- (V_O + S) near the interface of β-Ga2O3(-201) with overlying amorphous Al2O3, 1.1 Å from interface 1 on the amorphous Al2O3 side: r2SCAN (remark: one site in one model; one charge is only metastable; the glass itself may hold the carrier; includes a wider rearrangement of the stack; the same calculation in HSE06 missed its lab check) (+3/+2) defect level above EV of β-Ga2O3 0.20 eV